Calculated properties

PFO(ads) → PO(ads) + F(ads) on the Ir(111) surface; rev-vdW-DF2 (remark: not checked against measurements); reaction energy E_rxn, non-interacting separate adsorbates: 0.62 eV
reaction cyclo[C(CH2CH3)(SiCl3)CHCHCHCH]* → (EtCp)* + SiCl3* on Ni/Si-terminated NiSi(010) (axes b < a < c); RPBE//rev-vdW-DF2 (remark: not checked against measurements); reaction energy E_rxn, non-interacting separate adsorbates: -0.58 eV
a-Si3N4 surface bearing 4.3 NH2 groups and 4.3 NH groups per nm², reaction [CH2O3S]H* + RuO4 → [CH2O3S]ORuO2(OH)* at a full inhibitor layer of methanesulfonic acid (bound by MeSO3H + NH2* → CH3SO3* + NH3; 3.4 per nm²), in-plane cell area 1.16 nm²; optB88-vdW//r²SCAN+rVV10 (remark: not checked against measurements; its edge-sharing tetrahedra may be unusually reactive; one patch of a glass that a learned potential made; the slab has a lower form); reaction energy before product desorption, relative to the separated reactants: -0.74 eV
detachment of CH2CCH2 from surface-bound Mo(CH2CCH2), with both CH2CCH2 and Mo staying adsorbed, on Mo(111); optB88-vdW//rev-vdW-DF2 (remark: this method puts whole depositions too far uphill); reaction energy E_rxn, non-interacting separate adsorbates: 0.17 eV
elementary step CCCC* → 2C2* on IrAl(110) (Al/Ir-terminated); rev-vdW-DF2 (remark: not checked against measurements); reaction energy E_rxn, non-interacting separate adsorbates: -0.66 eV
reaction SiCH3* + H* → CH4* + Si* on Si-terminated TiSi(210) (axes b < c < a); rev-vdW-DF2 (remark: not checked against measurements); reaction energy E_rxn, non-interacting separate adsorbates: -0.14 eV
the reaction RuI2* → RuI* + I* on Ru(0001); RPBE//rev-vdW-DF2 (remark: this method puts whole depositions too far uphill; a pose with a barely broken bond is lower); reaction energy E_rxn, non-interacting separate adsorbates: -0.08 eV
bare W(110), reaction Hf(NMe2)4 → C8H23HfN4* + H* (by C-H scission; Hf(NMe2)4 = tetrakis(dimethylamido)hafnium) at a full inhibitor layer of methanesulfonic acid (bound by MeSO3H → CH3SO3* + ½ H2; 6.1 per nm²), 1.48 nm² cell; r²SCAN+rVV10 (remark: not checked against measurements; a product has no bond to the surface, and might desorb; includes a rearrangement of the surface; the inhibitors move aside, over an unknown barrier); reaction energy before product desorption, relative to the separated reactants: -0.36 eV
amorphous Ta2O5 surface bearing 4.7 OH groups per nm², reaction Ru(tmm)(CO)3 → Ru(tmm)(CO)2* + CO (Ru(tmm)(CO)3 = tricarbonyl(trimethylenemethane)ruthenium) at a full inhibitor layer of acetic acid (bound by AcOH + OH* → C2H3O2* + H2O; 3.9 per nm²), in-plane cell area 1.27 nm²; ωB97M-V//r²SCAN+rVV10 (remark: not checked against measurements; one patch of a glass that a learned potential made; the reference layer relaxed to a lower form; the slab has a lower form); reaction energy before product desorption, relative to the separated reactants: 0.07 eV
a-WO3 with 4.1 OH/nm² (W native oxide model), reaction [C4H10O3P]* + Ru(tmm)(CO)3 → [C4H10O3P]Ru(tmm)(CO)2* + CO (Ru(tmm)(CO)3 = tricarbonyl(trimethylenemethane)ruthenium) at a full inhibitor layer of butylphosphonic acid (bound by BuPO3H2 + OH* → PC4H10O3* + H2O; 1.4 per nm²), in-plane cell area 1.46 nm²; HSE06-D3(BJ)//r²SCAN+rVV10 (remark: not checked against measurements; its electronic state is in doubt; may be too low, as electrons probably enter the slab's coarsely sampled conduction band; one patch of a glass that a learned potential made); reaction energy before product desorption, relative to the separated reactants: 1.06 eV
otherwise clean Ge(001)-(2×1) with the first atom dimerised to one B atom, reaction Cl* + H* → HCl(g) (recombinative desorption) at neighbouring atoms of two dimers in one row (Ge-Cl and Ge-H), in-plane supercell area 2.56 nm²; HSE06-D3(BJ)//r²SCAN+rVV10 (remark: not checked against measurements); energy of reaction to the separated products: 1.76 eV; E_rxn, adsorbed final state, no desorption: 1.49 eV; E_des of the gaseous product: 0.28 eV
*CH3CCH → *CH2CCH + *H on RuAl(100) (Al-terminated); optB88-vdW//rev-vdW-DF2 (remark: not checked against measurements; the program warned about an electronic state); reaction energy E_rxn, non-interacting separate adsorbates: 0.10 eV
the reaction Ti(CH3CH(CH3)O)2(NH2)* → Ti(CH3CH(CH3)O)2(NH)* + H* on N/Ti-terminated TiN(100); optB88-vdW//rev-vdW-DF2 (remark: this method puts whole depositions too far uphill); reaction energy E_rxn, non-interacting separate adsorbates: 0.41 eV
fluorinated anatase TiO2(001), with 4.7 terminal F per nm², etch step *TiF + *O + HF(g) + H2O(g) → *TiF-F + *O-H + H2O(g) (HF splitting its H-F bond over TiF and O, with H2O as the proton's relay), 1.28 nm² slab cell; ωB97M-V//r²SCAN+rVV10 (remark: not checked against measurements); overall reaction energy, separated reactants to separated products: -1.00 eV; reaction energy to the adsorbed products, referenced to the separated reactants, excluding desorption: -1.68 eV; desorption energy (E_des) of the gas-phase product: 0.68 eV
Si(001)-(2×1) with no spectator adsorbates around the reaction site, reaction SiHCl* → SiCl* + H* (decomposition of an adsorbed fragment; the group's H moves to a surface Si atom that is bonded to its site) bridging neighbouring atoms of two dimers in one row (Si and Si), in-plane supercell area 2.36 nm²; HSE06-D3(BJ)//r²SCAN+rVV10 (remark: not checked against measurements); reaction energy to the product at the most stable site found: -0.38 eV
the reaction HCN* → CN* + H* on Al/Ni-terminated NiAl(110); r²SCAN+rVV10//rev-vdW-DF2 (remark: not checked against measurements); reaction energy E_rxn, non-interacting separate adsorbates: -0.13 eV
dissociation of CH3CH* into CH3C* and H* on the Si-terminated HfSi(210) surface (lattice parameters b < c < a); RPBE//rev-vdW-DF2 (remark: not checked against measurements); reaction energy E_rxn, non-interacting separate adsorbates: 0.45 eV
CH2N_ads → HCN_ads + H_ads step on the Ru/Si-terminated surface of CsCl-type RuSi(110); optB88-vdW//rev-vdW-DF2 (remark: not checked against measurements); reaction energy E_rxn, non-interacting separate adsorbates: 1.06 eV
wurtzite CoO(0001) with 5.7 bridging OH per nm² (a model of cobalt's native oxide), reaction MoCl5 → MoCl5* (between the inhibitors) at a full inhibitor layer of aniline (bound by aniline + OH* → C6H6N* + H2O; 3.6 per nm²), 1.40 nm² cell; optB88-vdW//r²SCAN+rVV10 (remark: not checked against measurements; this method nearly closes the oxide's gap); reaction energy before product desorption, relative to the separated reactants: -2.73 eV
the reaction Al(CH3)2F* → Al(CH3)2* + F* on Al-terminated Al3Ti(110); optB88-vdW//rev-vdW-DF2 (remark: this method puts whole depositions too far uphill); reaction energy E_rxn, non-interacting separate adsorbates: 0.39 eV
the reaction P2* → 2 P* on Al-terminated γ-TiAl(110); r²SCAN+rVV10//rev-vdW-DF2 (remark: not checked against measurements; the slab's lower magnetic state isn't used); reaction energy E_rxn, non-interacting separate adsorbates: 0.11 eV
reaction MoH2(Cp)* → MoH(Cp)* + H* on Mo/N-terminated β-Mo2N(001); r²SCAN+rVV10//rev-vdW-DF2 (remark: this method puts whole depositions too far uphill); reaction energy E_rxn, non-interacting separate adsorbates: 0.20 eV
hydroxylated m-ZrO2(-111), bridging OH coverage 4.5 nm⁻², reaction Ru(tmm)(CO)3 → RuC7H6O3* (in which its C bonds to the surface's O; Ru(tmm)(CO)3 = tricarbonyl(trimethylenemethane)ruthenium), in-plane cell area 1.33 nm²; HSE06-D3(BJ)//r²SCAN+rVV10 (remark: not checked against measurements); annealed-surface reaction energy, separated reactants to adsorbed products: -0.83 eV
amorphous SiO2 surface bearing 4.1 OH groups per nm², reaction [C4H12NSi]* + Mo(PhEt)2 → [C4H12NSi]Mo(PhEt)* + PhEt (Mo(PhEt)2 = bis(ethylbenzene)molybdenum) at a full inhibitor layer of bis(dimethylamino)dimethylsilane (bound by SiMe2(NMe2)2 + H* → SiC4H12N* + C2H7N; 2.1 per nm²), in-plane cell area 1.45 nm²; optB88-vdW//r²SCAN+rVV10 (remark: not checked against measurements; one patch of a glass that a learned potential made; the slab has a lower form); overall reaction energy, separated reactants to separated products: 1.59 eV